Computed values

According to optB88-vdW, the (10$\bar{1}$0) face of MnAgSe$_2$ (P$\bar{3}$m1, no. 164) (9.8 Å slab) has a magnetization M of 1.0 Bohr magnetons per atom.
At the DFT (r2SCAN) level, the (11$\bar{2}$0) face of Pd$_2$PtGe$_4$ (R$\bar{3}$m, no. 166) (7.9 Å slab) shows a surface energy γ of 1.0 J m⁻².
At the DFT (PBEsol) level, the (001) face of Au$_2$Ca$_4$Sr (P2$_1$/m, no. 11) (8.1 Å slab) shows a surface energy γ of 0.6 J m⁻².
At the AM05 level, In substituting for Al in V2Ir3Al (P4/mmm) (1 in 4) (remark: doubtful: it includes the strain energy of another functional's geometry) shows a substitutional energy of 2.3 eV.
At the DFT (r2SCAN) level, a slab model of the (110) surface of ZrPbF$_6$ (~9 Å thick) shows a conduction band minimum below the vacuum level of 3.0 eV.
According to GW (G0W0 from r²SCAN), Cs$_2$P$_3$ (Fmmm, no. 69) has a calculated electronic band gap of 2.1 eV.
At the r²SCAN+D3(BJ) level, MoW3S4Se4 (Pm) shows an E$_{onset}$ (α = 10 μm⁻¹) of 1.953 eV, a reflectance R at λ = 589 nm of 38.50 %, an index of refraction n for 589 nm light of 4.195, a k (589 nm) of 0.545, an index of refraction n for 193 nm light of 1.909 and a k (193 nm) of 2.424.
According to DFT (PBEsol), Al$_6$Co$_5$Ru (Cmmm, no. 65) has a Debye characteristic temperature from elastic data of 645.5 K.
At the EV93 level, the (001) surface of GeSi3 (Pmmn) (16.4 Å film, hydrogen-capped) shows a calculated direct band gap of 1.208 eV.
According to DFT (r2SCAN), Cr3W (C2/m) has a ρ$_{calc}$ of 11.24 g/cm^3, a mean nearest-neighbor separation of 2.508 angstrom and an average distance d$_{avg}$ from Cr to the 8 nearest atoms of 2.531 angstrom.
According to hybrid DFT (HSE06), the (010) surface of CsOsNO3 (Pnma) (10.9 Å film) has a mean nearest-neighbor separation of 1.939 angstrom, a slab thickness between the outermost nuclei of 10.21 angstrom and a minimum interatomic distance of 1.665 angstrom.
At the DFT (r2SCAN) level, a substitutional La impurity at the Sc site (La$_{\mathrm{Sc}}$) (site 1 of 2) in Sc$_3$Te$_4$ (Cmmm, no. 65) (1 out of 12) shows a density of states within about 0.4 eV of the Fermi energy of 0.412 states/eV per atom.
According to rMS-RPBEl, Zr$_7$As$_4$ (P$\bar{1}$, no. 2) has a density of states within about 0.4 eV of the Fermi energy of 0.673 states/eV per atom.
At the DFT (PBEsol) level, Sc2ZrZn (P4/mmm) shows a density of states within about 0.2 eV of the Fermi energy of 1.044 states/eV per atom, a modulus of rigidity (Hill average) of 41.37 GPa, an E$_{VRH}$ of 105.4 GPa, an elastic stiffness coefficient c$_{11}$ of 126.3 GPa, an elastic stiffness coefficient c$_{12}$ of 45.20 GPa and an elastic stiffness coefficient c$_{13}$ of 63.15 GPa.
At the DFT-LDA level, Zr$_6$CN$_2$ (P$\bar{3}$1m, no. 162) shows a density of states within about 0.4 eV of the Fermi energy of 0.855 states/eV per atom.
At the GAM level, AlV$_8$ (C2/m, no. 12) shows a density of states within about 0.4 eV of the Fermi energy of 1.393 states/eV per atom.
At the DFT (r2SCAN) level, Pt$_8$Sc$_4$YLa$_3$ (I4/mmm, no. 139) shows a ΔE$_f$ of -1.2 eV atom⁻¹.
According to DFT (PBEsol), CoRu3Cu2Al6 (I4mm) has a V/N of 13 Å³/atom.
At the DFT (PBEsol) level, a slab model of the (0001) surface of ZnPt$_6$La$_2$ (thickness ≈ 12 Å, indices referred to the ordered cell, Ir substituted for the outermost Pt) shows a density of states within about 0.2 eV of the Fermi energy of 1.018 states/eV per atom.
At the hybrid DFT (HSE06) level, a substitutional Pt impurity at the Ti site (Pt$_{\mathrm{Ti}}$) in tetragonal TiPbO$_3$ (P4mm, no. 99) (1 out of 6) shows a substitutional energy of 9.1 eV.
At the hybrid DFT (HSE06) level, AlTlCu$_2$S$_4$ (I$\bar{4}$, no. 82) shows a hole conductivity effective mass (directional harmonic mean) of 0.428 m₀.
According to DFT (r2SCAN), the (10$\bar{1}$0) face of RhMg$_2$Si (P6$_3$/mmc, no. 194) (7.2 Å slab) has a density of states within about 0.2 eV of the Fermi energy of 0.479 states/eV per atom.
At the DFT (PBEsol) level, the (110) face of Sn$_4$AgSe$_5$ (I4/m, no. 87) (13.0 Å slab) shows a WF of 4.5 eV.
According to MVS, merenskyite (PdTe$_2$) has a density of states within about 0.4 eV of the Fermi energy of 0.459 states/eV per atom.